Computed values

an m-ZrO₂ (1̄11) slab in vacuum (P21/c, 5 cation layers) (44 Å² surface cell, 1 NH₃ added to each of the top and bottom faces) was studied in r2SCAN+rVV10 (remark: not checked against measurements), where its average bond length d_avg in cation layer 1 from the surface (mean of both sides of the slab) equals 2.141 Å, its average bond length d_avg in cation layer 2 from the surface (mean of both sides of the slab) equals 2.144 Å and its average bond length d_avg in cation layer 3 from the surface (mean of both sides of the slab) equals 2.144 Å.
a free-standing HfO₂ slab (parent phase: tetragonal P42/nmc, orientation: (110), cation layers: 8) (both surfaces with 2 × (2 F in place of one O) per 26 Å² cell each, indexed to a 3.6 Å × 3.6 Å × 5.2 Å cell) was studied in r2SCAN+rVV10 (remark: not checked against measurements; it may have no barrier to the lower form; only metastable), where its average bond length in cation layer 1 from the surface with the higher vacuum level equals 2.087 Å, its average bond length in cation layer 2 from the surface with the higher vacuum level equals 2.129 Å, its average bond length in cation layer 3 from the surface with the higher vacuum level equals 2.121 Å, its average bond length in cation layer 4 from the surface with the higher vacuum level equals 2.123 Å, its average bond length in cation layer 5 from the surface with the higher vacuum level equals 2.143 Å and its average bond length in cation layer 6 from the surface with the higher vacuum level equals 2.144 Å.
a free-standing (011) film of 4 cation layers cut from polar orthorhombic (Pca21) Hf0.5Zr0.5O2 (polar axis c, Hf and Zr in alternate planes, with 1 × (F⁻ added on the positive face and O replaced by F on the negative face) per 37 Å² cell) was studied in r2SCAN+rVV10 (remark: not checked against measurements), where its mean bond length in cation plane 1 from the P+ surface equals 2.076 Å, its mean bond length in cation plane 2 from the P+ surface equals 2.130 Å, its mean bond length in cation plane 3 from the P+ surface equals 2.137 Å and its mean bond length in cation plane 4 from the P+ surface equals 2.076 Å.
an unsupported (110) slab of rutile GeO₂ (space group P42/mnm) containing 2 cation layers (pristine surface) was studied in r2SCAN+rVV10 (remark: not checked against measurements), where its average bond length d_avg in cation layer 1 from the surface (mean of both sides of the slab) equals 1.872 Å.
a free-standing (100) film of 2 cation layers cut from brookite (Pbca) TiO2 (indexed on a 9.2 × 5.4 × 5.1 Å cell, bare) was studied in r2SCAN+rVV10 (remark: not checked against measurements; the film left that phase as it relaxed, and what it became depends on the search), where its average bond length d_avg in cation layer 1 from the surface (mean of both sides of the slab) equals 1.849 Å.
a free-standing (0001) film of 3 cation layers cut from wurtzite (P63mc) AlN (2×2 cell, with 1 × (N³⁻ added on the positive face and N³⁻ taken off on the negative face) per 33 Å² cell) was studied in r2SCAN+rVV10 (remark: not checked against measurements), where its mean bond length in cation plane 1 from the P+ surface equals 1.898 Å, its mean bond length in cation plane 2 from the P+ surface equals 1.884 Å and its mean bond length in cation plane 3 from the P+ surface equals 1.818 Å.
Within r2SCAN+rVV10, a freestanding ZnO thin film with (112̄0) orientation and 10 cation layers derived from the wurtzite structure (P63mc) (29 Å² surface cell, 1 NH₃ added to each of the top and bottom faces) (remark: not checked against measurements) is found to have an average bond length d_avg in cation layer 1 from the surface (mean of both sides of the slab) of 1.942 Å, an average bond length d_avg in cation layer 2 from the surface (mean of both sides of the slab) of 1.972 Å, an average bond length d_avg in cation layer 3 from the surface (mean of both sides of the slab) of 1.971 Å, an average bond length d_avg in cation layer 4 from the surface (mean of both sides of the slab) of 1.969 Å and an average bond length d_avg in cation layer 5 from the surface (mean of both sides of the slab) of 1.969 Å.
Within r2SCAN+rVV10, an isolated MgO(100) slab of 8 cation planes built from the B1 (Fm-3m) phase (peroxo groups on both faces, from 1 extra O on each per 35 Å², 2×2 cell) (remark: not checked against measurements) is found to have an average bond length d_avg in cation layer 1 from the surface (mean of both sides of the slab) of 2.096 Å, an average bond length d_avg in cation layer 2 from the surface (mean of both sides of the slab) of 2.092 Å, an average bond length d_avg in cation layer 3 from the surface (mean of both sides of the slab) of 2.095 Å and an average bond length d_avg in cation layer 4 from the surface (mean of both sides of the slab) of 2.093 Å.
a freestanding GaN thin film with (0001) orientation and 2 cation layers derived from the wurtzite structure (P63mc) (bare, faces named by its polarization as cut) was studied in r2SCAN+rVV10 (remark: not checked against measurements; the film left that phase as it relaxed, and what it became depends on the search), where its mean bond length in cation plane 1 from the P+ surface equals 1.841 Å and its mean bond length in cation plane 2 from the P+ surface equals 1.842 Å.